{"formula": "hydroxylated α-cristobalite SiO2(101) (single silanols, 4.9 OH/nm²)", "case": "reaction O-SiH2(OH)* + H2O → O-SiH(OH)2* + H2 (co-reactant's ligand exchange; following O-H* + SiH2(NEt2)2 → O-SiH2(NEt2)* + HNEt2 and then O-SiH2(NEt2)* + H2O → O-SiH2(OH)* + HNEt2; the grafted Si is bonded to one O of the surface), 1.63 nm² cell", "xc": "HSE06-D3(BJ)//r²SCAN+rVV10", "vacuum-referenced LUMO level of the slab after the step and desorption of any gaseous product [eV]": -1.31}